Crystal & Space group & Case & Functional & Remark & Result \\
\hline
BaIn₂O₄ & P2₁/m & +1.6% biaxial strain in the (100) plane, other dimensions held & GGA-PBEsol & - & energy relative to the unstrained cell 5.281 meV/atom; mean in-plane stress, positive in tension 3.603 GPa \\
Pd₂AuAgSn₄ & P-3m1 & +1% uniaxial strain along [0001] & PET-OMat-S (machine-learned potential) & - & energy relative to the unstrained cell 0.350 meV/atom; uniaxial stress, positive in tension 0.445 GPa \\
CaGa₄O₇ & C2/c & +0.8% uniaxial strain along [100] & GFN1-xTB (tight binding) & - & energy relative to the unstrained cell 0.303 meV/atom; uniaxial stress, positive in tension 0.899 GPa \\
ZnSnP₁₄ & Pnma & -3% uniaxial strain along [010] & WC & doubtful & energy relative to the unstrained cell 9.001 meV/atom \\